Simulation summary

At the DFT (PBEsol) level, Br1 Ge1 I2 K1 in No. 123 (remark: without LO-TO splitting) shows a highest phonon wavenumber at q = 0 (without LO–TO splitting) of 77 cm^-1.
According to EAM (force field), Bh CoPt has a C44 of 58.20 GPa, a Poisson's ratio (Hill) of 0.386, an isotropic aggregate V_P of 4.398 km s⁻¹, a transverse sound velocity v_t of the polycrystalline aggregate of 1.894 km s⁻¹ and a Debye temperature from elastic constants of 273.1 K.
At the PBE+U level, Mn2 O4 Rb3 in No. 63 shows a volume of 20.6 Å^3/atom.
At the PET-OMAD-S (machine-learned potential) level, ScAlIn2O6 in R3 (-4.5% uniaxial strain along [0001]) shows a volume of 11.0 Å^3/atom.
According to MACE-MPA-0 (machine-learned potential), PdAuSn8 in C222 has a bulk modulus K of 52 GPa.
At the DFT (PBE) level, Al6 As3 P1 Sb2 in No. 156 ((10-10)-plane biaxial strain: +1.6%) shows a c-axis lattice parameter of 20.77 angstrom, a density of 3.555 g/cc, an average nearest-neighbor distance ⟨d_NN⟩ of 2.515 angstrom, a smallest first-neighbour distance of aluminum of 2.420 angstrom, a maximum distance from Al to its first-shell neighbors of 2.725 angstrom and a strain perpendicular to the (10-10) plane of -0.941 %.
According to HSE06@PBE, Hf3 N8 Si3 in No. 146 has a theoretical band gap E_g of 4.09 eV.
According to GW (G0W0@PBE), Ge1 O4 Si1 in No. 4 has a theoretical min. direct gap of 7.722 eV.